compound, space group, system, functional, bulk modulus B [GPa], experimental value
ErF8Li2Yb, I-4, -, SevenNet-0 (machine-learned potential), 81, -
BrNa6O5P, F-43m, -, GGA-PBEsol, 43, -
GeH6Sr, R-3m, -, PET-MAD-S 1.6 (machine-learned potential), 38, -
Cd2Pb2Se5Sn, C2/m, -, MACE-MPA-0 (machine-learned potential), 48, -
Ag3Cd, Pm-3m, -, MACE-MPA-0 (machine-learned potential), 73, -
Fe2Co2Si, R-3m, -, LDA, 247, -
Hf3NiP, Cmcm, -, r²SCAN, 141, -
Hf2FeCu, P4/mmm, -, HSE, 153, -
ReTa8, I4/mmm, -, r²SCAN, 219, -
ordered Hf0.75Zr0.25P, P3m1, -, PET-OMAD-S (machine-learned potential), 146, -
Mg3BN3, P4/mmm, -, WC, 119, -
GeIrV, P-42m, -, r²SCAN, 195, -
AgPt6Zr, Cmmm, ordered variant in Cmmm, SevenNet-l3i5 (machine-learned potential), 215, -
S3SiSr, Pm-3m, -, vdW-DF2, 53, -
Hf3Si2Te2Zr, P3m1, -, r²SCAN, 107, -
Mn2Se4Sn, I-42m, same cell size and shape as Mn2GeSe4, GGA-PBEsol, 36, -
CaGaLi2, Fm-3m, -, PET-OMAD-S (machine-learned potential), 30, -
CdF2, Pnma, -, r²SCAN, 100, "CdF2 (fluorite, Fm-3m): bulk modulus = 105.4 GPa (295 K, adiabatic, ultrasonic pulse)"
C2GeSeTi4, P-6m2, -, PET-MAD-S 1.6 (machine-learned potential), 136, -
Y3Co7Pd2, R-3m, -, SevenNet-0 (machine-learned potential), 117, -
AgAuNa2Te2, P-6m2, -, GGA-PBEsol, 34, -
antifluorite dirubidium oxide, -, -, LDA, 34, -
GaPd2, C2/m, -, GGA-PBEsol, 174, -
CoSn, Pm-3m, same cell size and shape as CoAl, SevenNet-0 (machine-learned potential), 421, -